DFT results

AgHf$_2$ (I4/mcm); r2SCAN+rVV10; net spin moment: 0.00 μ_B/atom
NbCu$_3$O$_4$(112) slab (I$\bar{4}$2m); DFT-r2SCAN (remark: perhaps lowered by a distortion); E$_{surf}$: 0.32 J/m2
OsIrAl2 (Fm-3m); DFT-r2SCAN; bulk modulus: 255 GPa
AlB2-type NbB2 (P6/mmm); DFT-PBEsol; D$_{calc}$: 6.97 g/cm³; decomposition energy ΔE$_d$ (compound minus competing phases): -22 meV/atom; Fermi-level density of states: 0.33 per eV per atom [experimental value: density 6.8 g/cm³ (hexagonal, 298 K)]
Ti$_{15}$AlO$_{32}$ (P$\bar{4}$m2); r2SCANh; calculated E$_{gap}$: 0.51 eV
In$_3$CuP$_2$Te$_2$ (P$\bar{4}$m2); the study of doping limits (r2SCAN, against HSE06's band edges); E$_C$ − E$_F$ at the n-type doping limit: -0.05 eV; p-type doping limit above the VBM: 0.09 eV; lesser of the p-type doping limit above E$_V$ and the n-type doping limit below E$_C$: -0.05 eV
In6Sn7 (R-3m); RPBE (remark: on (0001)); EDL capacitance calculated with the RPBE functional: 17.9 μF/cm²; E$_{pzc}$ from RPBE: -1.05 V
ε-SnAg$_3$ (Pmmn), Cu$_{i}$; DFT-r2SCAN; E$_{bind}$ (single Cu interstitial): -1.52 eV; ΔV$_{rel}$(Cu_i): 22.7 Å³; Cu-induced change in net cell magnetic moment (one atom added): 0.00 μB
VTiO$_3$(11$\bar{2}$0) slab (R3c); DFT-r2SCAN (remark: on (11−20), C next to V, O to Ti and V); energy of dissociatively adsorbed CO$_2$ with adjacent fragments, using the r²SCAN functional: -2.01 eV
La$_4$Ge$_3$ (I$\bar{4}$3d); r2SCAN+rVV10; shear modulus of elasticity: 32 GPa; elastic modulus: 80 GPa
SrB4Se7 (Pmn21); the study of doping limits (r2SCAN, against HSE06's band edges); E$_C$ − E$_F$ at the n-type doping limit: 1.57 eV; p-type doping limit above the VBM: -0.11 eV; higher of the two doping limits, each measured into the gap from its band edge: 1.57 eV
CsSbTeO$_6$ (Imma); DFT-HSE06; calculated E$_g$ (direct): 3.12 eV